DFT results

compound & symmetry & functional & result \\
\hline
Mn2Co3IrSi2 & P-4m2 & r²SCAN & highest magnetic moment on any atom 3.24 μB; magnetic polarization J 1.25 T; absolute spin polarisation at the Fermi level 100 %; ferromagnetic stabilization energy relative to the lowest competing magnetic order 91.3 meV per magnetic atom \\
CaAl2Si2-type BaMg2As2 & - & HSE & ΔE_f -1.09 eV per atom \\